Calculated properties

We ran r²SCAN+rVV10 on O vacancy near the amorphous HfO2/amorphous In3GaZn2O8 interface (0.5 Å into the amorphous In3GaZn2O8 from interface 1, total charge 0, reaction: the O vacancy + H2 → 2 H on its cations) (remark: one path at one site in one model; not checked against measurements) and found that its Ea,fwd is 1.01 eV, its activation energy for the reverse reaction, Ea,r is 0.94 eV and its ΔE_rxn is 0.07 eV.

We ran ωB97M-V with measured sublimation enthalpies and rev-vdW-DF2's formation energy of the solid on the reaction RhCp(CO)2(g) + 3/2 SiH2Cl2(g) → RhSi(s) + CpH(g) + 1/2 SiCl2(g) + 2 CO(g) + 2 HCl(g) (remark: this method missed its lab check) and found that its reaction enthalpy at 298 K is 0.84 eV.

We ran rev-vdW-DF2//r²SCAN+rVV10 on the reaction C3H9Si* + H2O → C3H10OSi + H* at a full inhibitor layer of (dimethylamino)trimethylsilane (bound by SiMe3(NMe2) + H* → SiC3H9* + C2H7N; 2.5 per nm²) on amorphous HfO2 with 6.7 OH per nm² (1.19 nm² cell) (remark: r2SCAN+rVV10 missed its lab check on layers' densities and losses; one patch of a glass that a learned potential made) and found that its reaction energy with the products still adsorbed, referenced to the separated reactants is -0.29 eV, its energy of the separated products relative to the separated reactants is 0.41 eV and its desorption energy of the gaseous by-product is 0.71 eV.

When the reaction O-SiH3* + N2O → O-SiH2(OH)* + N2 (oxidant's insertion; following O-H* + SiH3(NiPr2) → O-SiH3* + HNiPr2; the grafted Si is bonded to one O of the surface) on OH-terminated α-cristobalite SiO2(101), 4.9 single SiOH/nm² (1.63 nm² slab cell) is calculated with r²SCAN+rVV10, the Bader charge of the reacting Si atom at the transition state is 2.90 e, the Bader charge of the reacting H atom at the transition state is -0.39 e, the Bader charge of the reacting N atom at the transition state is 0.06 e and the Bader charge of the reacting O atom at the transition state is -0.51 e.

When the gas-phase dissociative ionization e⁻ + LaMe → La + CH3⁺ + 2 e⁻ is calculated with PBE0-D3(BJ)//ωB97X-D3(BJ) (remark: not checked against measurements; an atom's spin-orbit lowering may be too small), the thermochemical threshold at 0 K is 12.61 eV.

When HNMe2 adsorbed on GaN(0001), with OH on three in four of the top Ga atoms and H2O on the rest (coverage 0.95 × 10¹⁴ cm⁻², molecular state) is calculated with HSE06-D3//r²SCAN+rVV10 (remark: not checked against measurements; the slab has an unscreened polarization field; the surface is metastable, as it has a lower form; at best metastable, as a reacted form is lower in r2SCAN+rVV10), the adsorption energy, negative when adsorption is favourable is -0.71 eV.

When an O atom (bonded to 1 In, 1 Ga and 1 Zn; to 2 In, 1 Ga and 1 Zn without the defect; 1.97 Å from the defect) at an O vacancy (charge +2; the missing O was bonded to 1 Ga and 3 Zn; nearest metals Ga at 1.8 Å, Zn at 2.0 Å, Zn at 2.2 Å, Zn at 2.7 Å and In at 3.6 Å) in In-Ga-Zn oxide (amorphous, 2:1:2 metal atomic ratio) is calculated with DFT-r2SCAN (remark: not checked against measurements; a learned potential made the glass; without the cell's charged background, about 0.2 eV higher per unit of positive charge; with the core hole its sign may differ), the O 1s binding energy shift in the initial-state approximation, relative to the O mean in the pristine film is 0.01 eV and the O 1s binding energy shift without final-state effects, relative to the same atom in the absence of the defect is 0.40 eV.

When an O atom (bonded to 3 In and 1 Zn; to 2 In and 1 Zn without the defect; 2.79 Å from the defect) at interstitial H (charge -1; as H on metal; nearest metals In at 1.8 Å, In at 2.8 Å, Ga at 3.0 Å, Zn at 3.2 Å and In at 3.3 Å) in a-InGaZnO4 (low density, 5.24 g/cc) is calculated with DFT-r2SCAN (remark: not checked against measurements; a learned potential made the glass; usually not the lowest form at this charge; includes a lasting rearrangement of the glass; without the cell's charged background, about 0.2 eV higher per unit of positive charge; with the core hole its sign may differ), the O 1s binding energy shift in the initial-state approximation, relative to the O mean in the pristine film is -0.21 eV and the O 1s binding energy shift without final-state effects, relative to the same atom in the absence of the defect is 0.28 eV.